Simulation summary

compound	space group	system	functional	result
Ag2CeK2S4	C2/m	-4.5% uniaxial strain along [001], other dimensions held	r²SCAN	mean nearest-neighbour distance 2.678 angstrom; smallest first-neighbour distance of cerium 2.758 angstrom; longest Ce bond length in the first coordination shell 2.767 angstrom
SnPt6Co	P4/mmm	-1% biaxial strain in the (001) plane	PBEsol+DMFT	largest screened d-shell local moment in the paramagnetic phase 1.788 μB; maximum short-time (τ = 0) d-shell moment 1.976 μB
Au2CuSbS4	I-42m	-	WC	DOS within ~0.2 eV of EF 0.354 states/eV per atom
ordered Cd0.6Mg0.4Te	R3m	+2.4% biaxial strain in the (0001) plane	LAK	effective mass of electrons 0.14 m_0
CdCu2SiTe3S	Pc	-	GGA-PBEsol	ΔHf -0.21 eV atom⁻¹
SnAuCo	I4/mmm	at 12 GPa	r²SCAN	DOS within ~0.2 eV of EF 0.649 states/eV per atom
GeSi3C3Sn	P3m1	-3% uniaxial strain along [0001], other dimensions held	WC	computed energy band gap 0.00 eV
Rb2NaNiF6	Fm-3m	-	r²SCAN	cell volume per atom 14.4 Å^3/atom
AlCd3Pt4	I4/mmm	on the lattice of Pt4Zn3Al	HSE06	DOS within ~0.2 eV of EF 0.181 states/eV per atom; G_Hill 104.2 GPa; isotropic Young's modulus in the Voigt–Reuss–Hill (VRH) scheme 282.1 GPa; elastic stiffness coefficient c11 423.6 GPa; elastic stiffness coefficient c12 253.3 GPa; elastic stiffness coefficient c13 283.9 GPa
Ta2BaS6	C2/m	-	r²SCAN	effective mass of electrons 0.85 m_0
KHBr2	R-3m	-	HSE06	a 5.188 angstrom; unit-cell edge length c 19.26 angstrom; ρ 2.218 g/cm^3; mean nearest-neighbour distance 2.110 angstrom
Pt3AgCu4	P2/m	-	GGA-PBEsol	cell volume per atom 13.6 Å^3/atom